formula; case; theory; final length of the Sn-O bond formed in the reaction [Å]; final length of the H-O bond formed in the reaction [Å]
α-cristobalite SiO2(101) with 4.9 single silanols per nm²; "reaction O-Sn(NMe2)3* + H2O2 → O-Sn(NMe2)2(OOH)* + HNMe2 (co-reactant's ligand exchange; following O-H* + Sn(NMe2)4 → O-Sn(NMe2)3* + HNMe2; the grafted Sn is bonded to one O of the surface), 1.63 nm² cell"; r²SCAN+rVV10; 2.03; 0.97